m-hafnium oxide, vanadium substitutional on Hf, charge -1, spin 1, about C1 symmetry, nucleus: O with 3 Hf at 2.12 to 2.18 Å and 1 V at 2.30 Å, 2.3 Å from the atom with the most spin / r2SCAN on HSE06 geometries (remark: in a test radical the isotropic part was over 25% off the all-electron value) / ¹⁷O isotropic hyperfine coupling constant 0.98 MHz / anisotropic ¹⁷O hyperfine coupling constant b (A∥ = a + 2b) 1.03 MHz
alpha-alumina in R$\bar{3}$c, Os$_{Al}$ defect, charge +1, spin 1, about C1 symmetry, nucleus: O with 3 Al at 1.88 to 2.07 Å and 1 Os at 2.00 Å, 2.0 Å from the atom with the most spin / PBEsol on HSE06 geometries (remark: not fully relaxed) / ¹⁷O isotropic hyperfine coupling constant -2.42 MHz / anisotropic ¹⁷O hyperfine coupling constant b (A∥ = a + 2b) -4.56 MHz / ¹⁷O NQCC -3.03 MHz / net unpaired spin inside the atomic Voronoi polyhedron 0.061 electrons
monoclinic zirconia, Si$_{Zr}$-O$_{i}$ associate, charge +1, spin 1/2, about C1 symmetry, nucleus: O with 4 Zr at 2.13 to 2.27 Å, 3.62 Å from the atom with the most spin / HSE06 / ¹⁷O isotropic hyperfine coupling constant -4.39 MHz / anisotropic ¹⁷O hyperfine coupling constant b (A∥ = a + 2b) -2.95 MHz / ¹⁷O NQCC -0.77 MHz / η$_{EFG}$ 0.52 / net unpaired spin inside the atomic Voronoi polyhedron 0.016 electrons / N$_s$↑ − N$_s$↓ in the atom's PAW sphere 0.001 electrons
ordered Hf$_{0.5}$Zr$_{0.5}$O$_2$ in Pc, C$_{O}$-F$_{O}$ associate, polar orthorhombic phase, Hf and Zr in alternate (001) planes, charge 0, spin 1/2, on the O site with 1 Hf and 2 Zr at a mean 2.11 Å and the O site with 2 Hf and 2 Zr at a mean 2.19 Å, about C1 symmetry, nucleus: O with 2 Hf at 2.07 to 2.12 Å and 1 Zr at 2.14 Å, 4.3 Å from the atom with the most spin / DD-PBE0 on HSE06 geometries (remark: this charge is never the stable one) / ¹⁷O isotropic hyperfine coupling constant -10.7 MHz / anisotropic ¹⁷O hyperfine coupling constant b (A∥ = a + 2b) -3.09 MHz / ¹⁷O NQCC 1.74 MHz / net unpaired spin inside the atomic Voronoi polyhedron 0.018 electrons
low quartz (silica), S$_{O}$-Na$_{i}$ associate, charge 0, spin 1/2, about C1 symmetry, nucleus: O with 2 Si at 1.59 to 1.69 Å, 1.69 Å from the atom with the most spin / HSE06 / ¹⁷O isotropic hyperfine coupling constant -155 MHz / anisotropic ¹⁷O hyperfine coupling constant b (A∥ = a + 2b) -11.8 MHz / ¹⁷O NQCC -5.04 MHz / η$_{EFG}$ 0.24 / net unpaired spin inside the atomic Voronoi polyhedron 0.092 electrons / N$_s$↑ − N$_s$↓ in the atom's PAW sphere 0.017 electrons